DD-r²SCAN run on zincblende SiGe, B_i, ordered-alloy cell, spin magnetization 0 μB with defect charge +1 and 1 μB with defect charge 0, defect charge +1 taken in a metastable atomic arrangement (remark: one charge is never the lowest (negative U)) finished: charge-state transition level (0/1+) referenced to the VBM = 0.55 eV, charge-state transition level (0/1+) under the CBM = 0.55 eV
ωB97M-V//ωB97X-D3(BJ) run on gas-phase dissociation GaMe2(SH)⁻ → GaMe(SH) + CH3⁻ (remark: not checked against measurements) finished: dissociation energy D_0 = 3.31 eV
one-shot HSE06 on r²SCAN+rVV10 orbitals and geometries run on slab model of the orthorhombic Pca21 ZrO2 (101) surface (free-standing, 6 cation layers), polar axis along c, clean surfaces (remark: not checked against measurements; includes the effect of the field from its faces' net charge; it may have no barrier to the lower form; only metastable) finished: surface excess energy per unit area relative to the parent crystal, averaged over both sides = 1.691 J m⁻², excess energy over the monoclinic bulk crystal (space group P21/c) = 714.7 meV per cation
r²SCAN+rVV10//rev-vdW-DF2 run on cyclo-C(CH2CH3)(O)CCHCHCHCH adsorbed on Mo(321) (remark: the same calculation in rev-vdW-DF2 missed its lab check) finished: formation energy w.r.t. CH4(g) + H2O(g) + H2(g) = 5.75 eV
PBEsol run on cubic (B1) Al0.67Sc0.33N with 6.25% Mg on the cation sublattice and 2.08% compensating vacancies on the N sublattice, 0 GPa, Al29Sc16Mg3N47 quasirandom supercell, single configuration (remark: not checked against measurements) finished: lattice parameter a = 4.233 Å
transition-state theory on ωB97M-V//r²SCAN+rVV10 run on OH-terminated α-cristobalite SiO2(101) (single silanols, 4.9 OH/nm²), reaction O-H* + HfCl4 → O-HfCl3* + HCl, supercell area 1.63 nm², p_gas = 10 Pa (remark: r2SCAN+rVV10 missed its lab check on sticking probabilities; a higher saddle may lie on the way) finished: log10 of the net turnover frequency in s⁻¹ at 150 °C, neglecting competing reactions = 4.2, log10 of the net turnover frequency in s⁻¹ at 250 °C, neglecting competing reactions = 4.1, log10 of the net turnover frequency in s⁻¹ at 350 °C, neglecting competing reactions = 4.0, log10 of the net turnover frequency in s⁻¹ at 450 °C, neglecting competing reactions = 3.8
optB88-vdW//r²SCAN+rVV10 run on clean (0001) facet of Ru, reaction Ti(NMe2)4 → C8H23N4Ti* + H* (by C-H scission; Ti(NMe2)4 = tetrakis(dimethylamido)titanium) at a full inhibitor layer of acetylacetone (enol) (bound by Hacac → C5H7O2* + ½ H2; 2.5 per nm²), less one molecule per cell,, supercell area of 1.57 nm² (remark: not checked against measurements) finished: transition-state energy referenced to the reactants at infinite separation = -0.50 eV, barrier height measured from the adsorbed state = 0.57 eV, E_TS(inhibited) − E_TS(uninhibited), each at its best site = 2.03 eV, reaction energy from the separated reactants to the adsorbed products = -0.92 eV
r²SCAN + Boltzmann transport run on LiPt (space group P-6m2) (remark: this method missed its lab check) finished: ρ_a(295 K), phonon-limited = 3.30 μΩ cm, c-axis phonon-limited resistivity at 295 K = 11.4 μΩ cm, average electrical resistivity over crystal directions at 295 K, phonon scattering only = 4.32 μΩ cm